crystal; theory; remark; result
Rh(CH₃C(O)CC(CH₃)O)(CO)₂(ad) → Rh(CO)₂(ad) + CH₃C(O)CC(CH₃)O(ad) on RhAl(110) (Al/Rh termination); r2SCAN+rVV10//rev-vdW-DF2; the same calculation in rev-vdW-DF2 missed its lab check; activation barrier from the adsorbed reactant 0.06 eV
C₂H₂ adsorbed on the Al/Ni-terminated NiAl(110) surface; rev-vdW-DF2; -; "zero-point energy change on adsorption 0.08 eV; net Bader charge on the adsorbate -1.50 e; work function change on adsorption (one adsorbate per 0.94 nm²) -0.32 eV; highest harmonic wavenumber of the adsorbate 2956 cm-1"